Simulation summary

K3AuSe2 (R-3c, no. 167) by r2SCAN+rVV10 → net magnetic moment 0.00 μB per atom
AgCuAl2Te4 (I-4, no. 82) by r2SCAN, without spin-orbit coupling, at 300 K → density-of-states mass of the electrons 0.15 mₑ, density-of-states mass of the holes 0.80 mₑ
Eu3H (P6_3/mcm, no. 193), (11-21) slab by r²SCAN → adsorption energy of whole H2 in r2SCAN -0.23 eV
Hf3Ni4Ge4 (Immm, no. 71), (121) slab by r²SCAN (remark: on (121), N next to Hf, H to Hf and Ni) → barrier to splitting adsorbed NH3 in r2SCAN 0.83 eV, transition-state energy for splitting NH3 in r2SCAN -0.609 eV
WAl31Bi16P16 (C2, no. 5) by r2SCAN+rVV10 → density 4.97 g/cm³, energy above competing phases 147 meV/atom, cohesive energy 3.70 eV/atom
Zr2AlSi2 (Immm, no. 71) by RPBE → adsorption energy of O by RPBE -1.189 eV
Ti6Ge5 (Ibam, no. 72), (001) slab by RPBE → adsorption energy of N by RPBE -1.27 eV
Tm3Au3Sb4 (I-43d, no. 220) by the study of doping limits (r2SCAN, against HSE06's band edges) → n-type doping limit below the conduction-band bottom -0.02 eV, p-type doping limit above the valence-band top -0.22 eV
Ca2Hf3O8 (C2/m, no. 12) by HSE → calculated least direct gap 5.96 eV
Ca6SnO8 (Fm-3m, no. 225), Nb_Sn center by the study of a defect in HSE06 (with r2SCAN's lattice and size correction) → defect's deepest level by HSE06, from the nearer band edge 0.65 eV, Nb's donor level below the conduction-band bottom, by HSE06 0.65 eV
Sm (Im-3m), no spin by r²SCAN → formation energy 0.12 eV per atom
Rb4LaBi(IO3)10 (C2, no. 5) by r2SCANh → calculated band gap 4.41 eV
K2Mg3SiP4 (C222, no. 21) by r2SCAN+rVV10 → volume 23.7 Å³ per atom
MnFe3Al2 (Cmmm, no. 65), (131) slab by r²SCAN → work function 4.58 eV
HoCr2Ge2C (P4/mmm) by r²SCAN → density 8.08 g/cm³, energy above competing phases 52 meV/atom, states at Fermi level 0.42 per eV per atom
NaHf3Te6 (C2/m, no. 12) by r2SCAN+rVV10 → shear modulus 18 GPa, Young's modulus 43 GPa
Cu2VO3(AsO4) (P-1), (01-1) surface by r2SCAN+U+rVV10 → ionization potential 7.50 eV
La3Cu28NbO48 (P1, no. 1) by r2SCAN+U → density 6.57 g/cm³, energy above competing phases 130 meV/atom
Ba2Zn3F10 (C2/m) by r²SCAN → electronic permittivity by r2SCAN 2.46
CoSbSe (P213) by r2SCAN+rVV10 → formation energy -0.29 eV per atom
RuGa2 (Fddd, no. 70) by r2SCAN+rVV10 → density 9.60 g/cm³, energy above competing phases -85 meV/atom, cohesive energy 4.71 eV/atom
Hf3Bi2Sb (Cmcm, no. 63) by r²SCAN → shear modulus 58 GPa, Young's modulus 146 GPa
ZrTa2C (Cmmm, no. 65) by r2SCAN+rVV10 → formation energy -0.49 eV per atom
LiScO2 (I4_1/amd, no. 141) by G0W0 from r2SCAN → calculated excess of the least direct gap over the band gap by G0W0, before the exciton 0.00 eV